DFT results

We ran B3LYP-D3(BJ) on (HF)2(HCl)(H2S)(NH2F) and found that its greatest H-F bond lengthening is 9.65 pm.
When the (HF)(H₂S)(HOCl) model is calculated with B3LYP-D3(BJ), the greatest H-F bond lengthening is 2.92 pm.
When (HF)(HBr)3(H2O) is calculated with B3LYP-D3(BJ), the greatest H-F bond lengthening is 5.25 pm.